DFT results

Within r2SCAN meta-GGA, PdCuSn in F-43m is found to have a formation energy from the elements of -0.15 eV atom⁻¹.